DFT results

Compound  Symmetry  Theory  Result
2% tensile-strained CN/Si$_{4}$/Br with a sheet electron concentration n$_{s}$ = 20×10¹² cm⁻²  -  VASP (PBE, rigid bands)  voltage on the gate -1.76 V; capacitance equivalent thickness 1.80 nm
trigonal EuCd2Sb2  P-3m1  r2SCAN+rVV10  V/N 29.3 Å³ per atom